The neutral Cu interstitial in Al3 Ga4 Sb7 (No. 146) (supercell of 28 atoms) was studied in r²SCAN, where its maximum host-atom displacement Δr_max equals 0.068 Å.

Within r²SCAN, a neutral F interstitial in NaNbO3 (R3c) (40-atom cell) is found to have a maximum host-atom displacement Δr_max of 1.103 Å.

Within r²SCAN, the neutral H interstitial in Ge7 Si4 Sn1 (No. 6) (supercell of 24 atoms) is found to have a maximum host-atom displacement Δr_max of 0.619 Å.

Within r²SCAN, a neutral Hf vacancy (15-fold site) in Hf3GaN (Cmcm) (30-atom cell) is found to have a maximum host-atom displacement Δr_max of 0.208 Å.

Within r²SCAN, a neutral C interstitial in BaFeAl3 (Pm-3m) (35-atom cell) is found to have a maximum host-atom displacement Δr_max of 0.220 Å.

Within GGA-PBEsol, the neutral Li interstitial in Co2 F6 Ra1 (No. 162) (supercell of 27 atoms) is found to have a maximum host-atom displacement Δr_max of 0.344 Å.

A neutral O self-interstitial in O1 Zr2 (No. 164) (supercell of 27 atoms) was studied in r²SCAN, where its maximum host-atom displacement Δr_max equals 2.460 Å.

Within r²SCAN, a neutral Ga self-interstitial in defect stannite ZnGa2Se4 (supercell of 35 atoms) is found to have a maximum host-atom displacement Δr_max of 0.361 Å.

Within r²SCAN, a neutral N self-interstitial in C1 Cr1 N2 Ti2 (No. 71) (supercell of 30 atoms) is found to have a maximum host-atom displacement Δr_max of 0.531 Å.

A neutral Y interstitial in YGa3 (Pm-3m) (32-atom cell) was studied in r²SCAN, where its maximum host-atom displacement Δr_max equals 0.708 Å.

The neutral C interstitial in Rh4 Si1 Sn1 Zn2 (No. 123) (supercell of 32 atoms) was studied in r²SCAN, where its maximum host-atom displacement Δr_max equals 0.524 Å.

A neutral Al interstitial in CsH4AlO2F4 (C2/c) (24-atom cell) was studied in HSE, where its maximum host-atom displacement Δr_max equals 2.065 Å.

Within r²SCAN, a neutral Ga-site vacancy (site 1 of 3) in Co1 Ga3 Y4 (No. 25) (supercell of 32 atoms) is found to have a maximum host-atom displacement Δr_max of 0.240 Å.

A neutral Cu interstitial in Au8CuGe2 (C2/m) (33-atom cell) was studied in r²SCAN, where its maximum host-atom displacement Δr_max equals 1.249 Å.

A neutral Zr-on-Ag antisite in Zr2AuAg (P4mm) (32-atom cell) was studied in r²SCAN, where its maximum host-atom displacement Δr_max equals 0.087 Å.

A neutral O self-interstitial in As1 O1 Y1 Zn1 (No. 166) (supercell of 32 atoms) was studied in r²SCAN, where its maximum host-atom displacement Δr_max equals 0.705 Å.

Within r²SCAN, a neutral N interstitial in Ca5TaN4F2 (Amm2) (36-atom cell) is found to have a maximum host-atom displacement Δr_max of 0.633 Å.

The neutral C interstitial in Hf3 N4 Ta1 (No. 25) (supercell of 32 atoms) was studied in r²SCAN, where its maximum host-atom displacement Δr_max equals 1.457 Å.

Within r²SCAN, the neutral Li interstitial in Fe1 N3 Sr3 (No. 176) (supercell of 28 atoms) is found to have a maximum host-atom displacement Δr_max of 0.518 Å.

Within r²SCAN, the neutral H interstitial in Heusler NbCo2Al (supercell of 32 atoms) is found to have a maximum host-atom displacement Δr_max of 0.112 Å.

Within r²SCAN, a neutral Si-on-Pd antisite (11-fold site) in YPd5Si (P4/mmm) (28-atom cell) is found to have a maximum host-atom displacement Δr_max of 0.140 Å.

A neutral H interstitial in Y2ScN3 (Cmc21) (36-atom cell) was studied in r²SCAN, where its maximum host-atom displacement Δr_max equals 0.154 Å.

A neutral B interstitial in Zr4Zn3Al (P4/mmm) (32-atom cell) was studied in r²SCAN, where its maximum host-atom displacement Δr_max equals 0.134 Å.

Within r²SCAN, a neutral Ti-site vacancy (14-fold site) in Co1 Ti3 (No. 63) (supercell of 24 atoms) is found to have a maximum host-atom displacement Δr_max of 0.104 Å.